Computed values

Compound & Symmetry & Case & Method & Remark & Result \\
\hline
an adlayer of atomic F on Si-terminated NbSi2(10-12) & - & 1.53 nm² cell & r2SCAN+rVV10//rev-vdW-DF2 & not checked against measurements; the surface itself rearranges; may be far too high, as forms that rebuild the surface were set aside & mean formation energy per adsorbate (16.3 per nm², against F2(g)) -4.12 eV; mean formation energy per adsorbate (17.6 per nm², against F2(g)) -4.11 eV; mean formation energy per adsorbate (19.6 per nm², against F2(g)) -4.05 eV \\
C in place of one Si atom 0.6 Å below the Co/Si-terminated CoSi(100) surface & - & C relaxes off the site & r2SCAN+rVV10 on rescaled rev-vdW-DF2 geometries & the same calculation in rev-vdW-DF2 missed its lab check on pure metals; the slab may have a lower magnetic state & segregation energy (from the like site 4.4 Å deep, negative if this site is favored) -0.92 eV \\
AlN (0001) face covered with adsorbed hydrogen & - & reaction GaH(g) + H* → GaH2* (insertion in a surface bond) at a surface Al atom, H coverage of 3/4 monolayer, surface supercell of 1.00 nm² & ωB97M-V//r2SCAN+rVV10 & not checked against measurements & activation barrier (from the adsorbed state) 1.46 eV; transition-state energy (relative to the separated reactants) -1.15 eV; reverse barrier 1.45 eV \\
reaction Mo((CH3)3CN)2(N(CH3)2)2* → Mo(CH3C(CH2)(CH3)N)((CH3)3CN)(N(CH3)2)2* + H* on Mo(111) & - & - & harmonic transition-state theory on RPBE//rev-vdW-DF2 & - & log10 of the forward rate constant in s⁻¹ (200 °C) 8.0; log10 of the forward rate constant in s⁻¹ (300 °C) 8.9; log10 of the forward rate constant in s⁻¹ (400 °C) 9.5; log10 of the backward rate constant in s⁻¹ (300 °C, per site at unit coverages) 5.1; log10 of the reaction probability per collision from the gas (300 °C) -12.1 \\
amorphous In-Ga-Zn oxide (In:Ga:Zn = 1:4:1) & - & Zn atom (neighbours O at 1.92, 1.96, 2.03 and 2.28 Å; nearest metal Ga at 2.90 Å), defect-free, quenched sample 1 & r2SCAN & not checked against measurements; a learned potential made the glass & initial-state Zn 1s binding-energy shift (relative to its element's mean in the defect-free film) 0.47 eV \\
gas-phase reaction Ni(CO)3(CNMe) → Ni(CO)3 + CNMe & - & CNMe: methyl isocyanide & CCSD(T)//PBE0-D3(BJ) & - & bond dissociation enthalpy at 298 K 140.3 kJ/mol \\
4H-SiC & P6$_3$mc, no. 186 & O-on-C substitution next to the H interstitial, 4H polytype, charge 0, spin 1/2, on the quasi-cubic site of C, about C1 symmetry, nucleus: C with 4 Si at 1.88 to 1.89 Å, 4.66 Å from the atom with the most spin & HSE06 & this charge is never the stable one; rough, as it's sensitive to the k-mesh & principal ¹³C hyperfine value (smallest in size) 14.6 MHz; principal ¹³C hyperfine value (middle in size) 14.7 MHz; principal ¹³C hyperfine value (largest in size) 18.8 MHz; core-polarization part of the isotropic ¹³C hyperfine coupling -0.97 MHz \\
antipolar o-HfO$_2$ (Pbca) with 3.12% Ba cation substitution compensated by 1.56% vacancies on the O sublattice & - & epitaxially strained to the (001) plane of the polar phase at +2% biaxial strain, in its own lowest-energy orientation, single Hf$_{31}$BaO$_{63}$ SQS & HSE06 on r2SCAN+rVV10 geometries & not checked against measurements & calculated band gap (counting any defect levels) 5.77 eV \\